Task: estimate the PBE result for phosphorus replacing selenium (PSe) (site 1 of 4) in a sheet of Sb₃GaSe₄Te₂ (substitution level 1/8).
Answer: lattice constant a 4.052 Å, lattice constant b 6.914 Å, height between the outermost atoms 7.696 Å, mean distance from the doped site to its nearest neighbour 2.404 Å and change in area per atom 1.181 %

Q: What does r2SCAN+D3(BJ) give for Nb substituting for Mo (next to 5 S and 1 Se) in Mo4S4Se3Te (Pm) (25% Nb)?
A: The lattice constant a is 5.721 Å, the lattice constant b is 3.312 Å, the lattice constant c is 12.66 Å, the mean distance from the doped site to its 6 nearest neighbours is 2.477 Å and the change in volume per atom is 1.325 %.

Task: estimate the r2SCAN result for bismuth replacing tellurium (BiTe) (site 3 of 5) in Sn₂Sb₂Te₅ (Cm, monoclinic) (substitution level 1/20) (remark: doubtful: the cells may differ in a second way, such as a distortion that only some of them made, so their differences needn't come from the stated change).
Answer: lattice constant a 13.91 Å, lattice constant b 6.240 Å, lattice constant c 9.842 Å and change in volume per atom 0.269 %

Task: estimate the PBE result for lithium tetraselenophosphate (I4̄2m, tetragonal).
Answer: lattice constant a 5.969 Å and lattice constant c 10.61 Å